| Crystal | Symmetry | Method | Result |
|---|---|---|---|
| CsGaS$_{2}$-mC16 | - | HSE06 | calculated least direct gap 4.43 eV; calculated band gap with spin-orbit coupling 4.42 eV |
| SrSnSe$_{2}$ | Cm, no. 8 | GW (G0W0@r2SCAN) | calculated least direct gap 0.92 eV; quasiparticle weight at valence top 0.76; quasiparticle weight at conduction bottom 0.76; calculated band gap with spin-orbit coupling 0.86 eV; calculated least direct gap with spin-orbit coupling 0.86 eV |
| RaInIO$_{6}$ | P312, no. 149 | HSE06 | calculated least direct gap 3.97 eV; calculated band gap with spin-orbit coupling 3.85 eV; calculated least direct gap with spin-orbit coupling 3.92 eV |
| Ca4Al6WO16 | I-4 | r2SCAN | calculated least direct gap 4.62 eV; calculated band gap with spin-orbit coupling 4.62 eV |
| TiVO4 | Cmmm | HSE06 | calculated least direct gap 2.63 eV |
| BaSe2F10 | C2/c | HSE06 | calculated least direct gap 6.54 eV; calculated band gap with spin-orbit coupling 6.40 eV |
| LiTl$_{2}$VBr$_{6}$ | P-1, no. 2 | r2SCAN+U+rVV10 | calculated least direct gap 1.51 eV; calculated band gap with spin-orbit coupling 1.38 eV |
| AgWAsO6 | P-31c | r2SCAN | calculated least direct gap 0.66 eV; calculated band gap with spin-orbit coupling 0.44 eV |
| SrCm$_{2}$O$_{4}$ | Cmcm, no. 63 | HSE06 | calculated least direct gap 3.69 eV; calculated band gap with spin-orbit coupling 3.16 eV |
| RbCdInCl$_{6}$ | P312, no. 149 | HSE06 | calculated least direct gap 5.07 eV; calculated band gap with spin-orbit coupling 5.04 eV |
| MnIn(BF$_{4}$)$_{2}$ | P-3m1, no. 164 | HSE06 | calculated least direct gap 1.34 eV |
| potassium tetrafluorobromate | I4/mcm, no. 140 | GW (G0W0@r2SCAN) | calculated least direct gap 7.72 eV; quasiparticle weight at valence top 0.81; quasiparticle weight at conduction bottom 0.83; calculated band gap with spin-orbit coupling 7.66 eV; calculated least direct gap with spin-orbit coupling 7.69 eV |